Crystal & Symmetry & Theory & Softest optical mode frequency at q = 0 (negative if unstable) [cm-1] \\
\hline
Fr2WOCl5 & I4mm & r2SCAN & 26.27 \\